Simulation summary

YTcB2 [Pnma]; PBEsol, quasi-harmonic to first order; average linear thermal expansion coefficient at room temperature (PBEsol): 6.3 ppm/°C; linear thermal expansivity α averaged from 300 K to 1000 K using the PBEsol functional: 7.6 ppm/°C; mode-averaged Grüneisen parameter at room temperature calculated with the PBEsol functional: 1.42; isochoric thermal pressure coefficient at room temperature calculated with the PBEsol functional: 3.64 MPa/K
SmCu2Ge2 [I4/mmm]; PBEsol, quasi-harmonic to first order; average linear thermal expansion coefficient at room temperature (PBEsol): 13.5 ppm/°C; linear thermal expansivity α averaged from 300 K to 1000 K using the PBEsol functional: 14.1 ppm/°C; mode-averaged Grüneisen parameter at room temperature calculated with the PBEsol functional: 1.90; isochoric thermal pressure coefficient at room temperature calculated with the PBEsol functional: 4.50 MPa/K
BaNdBi6 [Fm-3m]; PBEsol, quasi-harmonic to first order; average linear thermal expansion coefficient at room temperature (PBEsol): 23.0 ppm/°C; mode-averaged Grüneisen parameter at room temperature calculated with the PBEsol functional: 2.69
TbRu2P2 [I4/mmm]; PBEsol, quasi-harmonic to first order; average linear thermal expansion coefficient at room temperature (PBEsol): 8.4 ppm/°C; linear thermal expansivity α averaged from 300 K to 1000 K using the PBEsol functional: 9.1 ppm/°C; mode-averaged Grüneisen parameter at room temperature calculated with the PBEsol functional: 1.84; isochoric thermal pressure coefficient at room temperature calculated with the PBEsol functional: 4.46 MPa/K
CdSnSb2 [P-4m2]; PBEsol, quasi-harmonic to first order; average linear thermal expansion coefficient at room temperature (PBEsol): 5.5 ppm/°C; linear thermal expansivity α averaged from 300 K to 1000 K using the PBEsol functional: 5.9 ppm/°C; mode-averaged Grüneisen parameter at room temperature calculated with the PBEsol functional: 0.59; isochoric thermal pressure coefficient at room temperature calculated with the PBEsol functional: 0.69 MPa/K
Ba7Sr [Im-3m]; PBEsol, quasi-harmonic to first order; average linear thermal expansion coefficient at room temperature (PBEsol): 19.3 ppm/°C; mode-averaged Grüneisen parameter at room temperature calculated with the PBEsol functional: 0.74; isochoric thermal pressure coefficient at room temperature calculated with the PBEsol functional: 0.55 MPa/K
Li4PdCd3 [I4/mmm]; PBEsol, quasi-harmonic to first order; average linear thermal expansion coefficient at room temperature (PBEsol): 37.1 ppm/°C; mode-averaged Grüneisen parameter at room temperature calculated with the PBEsol functional: 2.06; isochoric thermal pressure coefficient at room temperature calculated with the PBEsol functional: 4.81 MPa/K
YIn2 [Imma]; PBEsol, quasi-harmonic to first order; average linear thermal expansion coefficient at room temperature (PBEsol): 15.3 ppm/°C; linear thermal expansivity α averaged from 300 K to 1000 K using the PBEsol functional: 15.8 ppm/°C; mode-averaged Grüneisen parameter at room temperature calculated with the PBEsol functional: 1.72; isochoric thermal pressure coefficient at room temperature calculated with the PBEsol functional: 2.83 MPa/K
BeB2C2 [Pbcm]; PBEsol, quasi-harmonic to first order; average linear thermal expansion coefficient at room temperature (PBEsol): 3.8 ppm/°C; linear thermal expansivity α averaged from 300 K to 1000 K using the PBEsol functional: 6.3 ppm/°C; mode-averaged Grüneisen parameter at room temperature calculated with the PBEsol functional: 0.67; isochoric thermal pressure coefficient at room temperature calculated with the PBEsol functional: 1.63 MPa/K
Hf3Nb2Ge3C [P63/mcm]; PBEsol, quasi-harmonic to first order; average linear thermal expansion coefficient at room temperature (PBEsol): 7.1 ppm/°C; linear thermal expansivity α averaged from 300 K to 1000 K using the PBEsol functional: 7.6 ppm/°C; mode-averaged Grüneisen parameter at room temperature calculated with the PBEsol functional: 1.60; isochoric thermal pressure coefficient at room temperature calculated with the PBEsol functional: 3.76 MPa/K
Yb3Mg [Pm-3m]; PBEsol, quasi-harmonic to first order; average linear thermal expansion coefficient at room temperature (PBEsol): 18.8 ppm/°C; mode-averaged Grüneisen parameter at room temperature calculated with the PBEsol functional: 0.97
PaHfTc2 [Fm-3m]; PBEsol, quasi-harmonic to first order; average linear thermal expansion coefficient at room temperature (PBEsol): 6.4 ppm/°C; linear thermal expansivity α averaged from 300 K to 1000 K using the PBEsol functional: 6.4 ppm/°C; mode-averaged Grüneisen parameter at room temperature calculated with the PBEsol functional: 1.54
Ga3Al4Si3As6 [R3m]; PBEsol, quasi-harmonic to first order; average linear thermal expansion coefficient at room temperature (PBEsol): 3.2 ppm/°C; linear thermal expansivity α averaged from 300 K to 1000 K using the PBEsol functional: 4.0 ppm/°C; mode-averaged Grüneisen parameter at room temperature calculated with the PBEsol functional: 0.41; isochoric thermal pressure coefficient at room temperature calculated with the PBEsol functional: 0.68 MPa/K
NbMo3 [Fm-3m]; PBEsol, quasi-harmonic to first order; average linear thermal expansion coefficient at room temperature (PBEsol): 5.1 ppm/°C; linear thermal expansivity α averaged from 300 K to 1000 K using the PBEsol functional: 5.4 ppm/°C; mode-averaged Grüneisen parameter at room temperature calculated with the PBEsol functional: 1.57
Sc2HfSnB [P4/mmm]; PBEsol, quasi-harmonic to first order; average linear thermal expansion coefficient at room temperature (PBEsol): 8.2 ppm/°C; linear thermal expansivity α averaged from 300 K to 1000 K using the PBEsol functional: 9.0 ppm/°C; mode-averaged Grüneisen parameter at room temperature calculated with the PBEsol functional: 1.33; isochoric thermal pressure coefficient at room temperature calculated with the PBEsol functional: 2.52 MPa/K
Zr3P [Pnma]; PBEsol, quasi-harmonic to first order; average linear thermal expansion coefficient at room temperature (PBEsol): 7.3 ppm/°C; linear thermal expansivity α averaged from 300 K to 1000 K using the PBEsol functional: 7.8 ppm/°C; mode-averaged Grüneisen parameter at room temperature calculated with the PBEsol functional: 1.38; isochoric thermal pressure coefficient at room temperature calculated with the PBEsol functional: 2.80 MPa/K